Computed values

We ran LAK on tantalum chromium aluminum carbide (TaCrAlC) in P-3m1 (P = 15 GPa) and found that its density of states within about 0.2 eV of the Fermi level is 0.295 states/eV per atom.
When Ir3ZnN in Pm-3m is calculated with r2SCAN, the density of states within about 0.2 eV of the Fermi level is 0.759 states/eV per atom.
When L21 AlRu2Nb is calculated with LAK, the density of states within about 0.2 eV of the Fermi level is 0.022 states/eV per atom.
We ran PBEsol+SOC on tantalum germanide (TaGe) in F-43m and found that its density of states within about 0.2 eV of the Fermi level is 0.858 states/eV per atom and its mean Fermi velocity is 3.549 10⁵ m/s.
When Ag2InSn in P-6m2 (+0.75% uniaxial strain along [0001]) is calculated with PBEsol, the density of states within about 0.2 eV of the Fermi level is 0.390 states/eV per atom.
We ran r2SCAN+rVV10 on Sr3RbAsSe2 in P4/mmm (-3% isotropic strain within the (001) plane) and found that its density of states within about 0.2 eV of the Fermi level is 0.198 states/eV per atom.
When cobalt gold silicide (CoAuSi4) in R-3m (-0.8% isotropic strain within the (10-10) plane) is calculated with PBE, the density of states within about 0.2 eV of the Fermi level is 0.349 states/eV per atom, the energy relative to the unstrained cell is 1.187 meV/atom and the mean in-plane stress, positive in tension is -1.603 GPa.
We ran PBEsol on lithium antimonide (LiSb2) in Cmcm (+1.5% biaxial strain in (100), no Poisson relaxation) and found that its density of states within about 0.2 eV of the Fermi level is 0.352 states/eV per atom.
We ran r2SCAN on zirconium vanadium carbide (ZrVC2) in C2/m (ε_[100] = -0.8%, uniaxial) and found that its density of states within about 0.2 eV of the Fermi level is 0.428 states/eV per atom, its energy relative to the unstrained cell is 0.827 meV/atom and its uniaxial stress, positive in tension is -3.006 GPa.
When intermetallic FePtNi6 in P4/mmm (-3% isotropic strain within the (001) plane) is calculated with PBEsol, the density of states within about 0.2 eV of the Fermi level is 1.254 states/eV per atom, the spin polarisation near the Fermi level is -62.32 %, the largest spin moment on one atom is 2.767 μB, the energy relative to the unstrained cell is 21.14 meV/atom and the mean in-plane stress, positive in tension is -10.64 GPa.
When beta-lithium aluminide in Fd-3m is calculated with PBEsol, the density of states within about 0.2 eV of the Fermi level is 0.178 states/eV per atom, the mean Fermi velocity is 5.497 10⁵ m/s, the Drude plasma energy (mean over directions) is 3.025 eV and the resistivity times mean free path, ρλ (mean over directions) is 30.90 10⁻¹⁶ Ω m².
When intermetallic RuCo3 in Cmmm is calculated with WC, the density of states within about 0.2 eV of the Fermi level is 1.588 states/eV per atom, the mean Fermi velocity is 2.664 10⁵ m/s, the spin polarisation near the Fermi level is -25.13 % and the largest spin moment on one atom is 1.681 μB.
We ran PBE on intermetallic VAg3 in Pm-3m (ε_[111] = -0.5%, uniaxial) and found that its density of states within about 0.2 eV of the Fermi level is 0.687 states/eV per atom, its mean Fermi velocity is 3.348 10⁵ m/s, its spin polarisation near the Fermi level is 38.07 %, its largest spin moment on one atom is 2.761 μB, its energy relative to the unstrained cell is 0.152 meV/atom and its uniaxial stress, positive in tension is -0.593 GPa.
We ran LDA on tetragonal rutile vanadium dioxide (ε_[100] = +2%, uniaxial) and found that its density of states within about 0.2 eV of the Fermi level is 0.683 states/eV per atom, its spin polarisation near the Fermi level is 42.36 % and its largest spin moment on one atom is 0.825 μB.
When FeTi6TeS in P-6 (same cell size and shape as Zr6FeTeS) is calculated with r2SCAN, the density of states within about 0.2 eV of the Fermi level is 1.216 states/eV per atom.
We ran r2SCAN on HfTiNb2N4 in P2/m (-0.75% biaxial strain in the (001) plane) and found that its density of states within about 0.2 eV of the Fermi level is 0.393 states/eV per atom, its energy relative to the unstrained cell is 1.858 meV/atom and its mean in-plane stress, positive in tension is -3.652 GPa.
When AlZr2C MAX phase in P63/mmc (-2% isotropic strain within the (0001) plane) is calculated with PBEsol, the density of states within about 0.2 eV of the Fermi level is 0.371 states/eV per atom, the energy relative to the unstrained cell is 13.34 meV/atom and the mean in-plane stress, positive in tension is -6.381 GPa.
We ran PBE on ZrTi3Si3Ge in Pm (-0.75% biaxial strain in the (010) plane) and found that its density of states within about 0.2 eV of the Fermi level is 0.284 states/eV per atom, its energy relative to the unstrained cell is 1.359 meV/atom and its mean in-plane stress, positive in tension is -1.952 GPa.
When PtSe2 (platinum diselenide) in P-3m1 (same cell size and shape as PtS2) is calculated with r2SCAN, the density of states within about 0.2 eV of the Fermi level is 0.220 states/eV per atom.
When GeSi4C4Sn in R3m is calculated with rev-vdW-DF2, the density of states within about 0.2 eV of the Fermi level is 0.163 states/eV per atom.
We ran vdW-DF-cx on vanadium platinum selenide (VPtSe4) in P2/m and found that its density of states within about 0.2 eV of the Fermi level is 0.531 states/eV per atom, its spin polarisation near the Fermi level is 65.39 % and its largest spin moment on one atom is 1.379 μB.
When Ga4S3Te3 in Immm (P = 4 GPa) is calculated with r2SCAN, the density of states within about 0.2 eV of the Fermi level is 0.358 states/eV per atom.
When GeP2Te4 in I-4m2 is calculated with PBEsol, the density of states within about 0.2 eV of the Fermi level is 0.440 states/eV per atom.
We ran PBE on In4NPAs2 in R3m (ε_[0001] = -1.5%, uniaxial) and found that its density of states within about 0.2 eV of the Fermi level is 0.095 states/eV per atom, its energy relative to the unstrained cell is 1.767 meV/atom and its uniaxial stress, positive in tension is -1.461 GPa.